Simulation summary

Calculations on LuZn3PAs2 [P-6m2] with r2SCAN+D4 yield a calculated minimum vertical band gap of 1.297 eV. With DFT-LDA, we obtain for Zn$_{2}$Ti [I4/mmm, no. 139] (remark: doubtful: it includes the strain energy of another functional's geometry) an energy relative to the P63/mmc phase of -8.20 meV per atom. Calculations on GeSnO4 [P-4m2] with GGA-PBE yield a cell volume per atom of 11.1 Å^3/atom. With GGA-PBEsol, we obtain for Sn$_{2}$Cu$_{3}$Ag$_{3}$ [Pmm2, no. 25] (ε$_{biax}$ = -2% in the (001) plane) (remark: doubtful) an energy difference ΔE with respect to the unstrained lattice of 4.801 meV per atom. With GGA-PBEsol, we obtain for Sn$_{3}$HfSe$_{8}$ [Pm$\bar{3}$m, no. 221] (pressure: 4 GPa) an a-axis length of 6.555 Å, a ρ of 6.875 g/cm^3, an average nearest-neighbour interatomic distance of 2.758 Å, a shortest Hf–neighbor distance in the first coordination shell of 2.717 Å, a longest Hf bond length in the first coordination shell of 2.717 Å and a volume strain ε$_{V}$ of -5.750 %. Calculations on Ge$_{3}$S$_{2}$Te [P$\bar{3}$m1, no. 164] with DFT-LDA yield a cell volume per atom of 20.7 Å^3/atom. With GGA-PBE, we obtain for ordered Hf$_{0.5}$Zr$_{0.5}$GeO$_{4}$ [I$\bar{4}$, no. 82] (ε$_{biax}$ = +3% in the (100) plane) a CBM effective mass of 0.75 mₑ. Calculations on B2 AlSc (+4.5% biaxial strain parallel to (111), zero out-of-plane strain) with GGA-PBE yield a calculated band gap E$_{g}$ of 0.00 eV.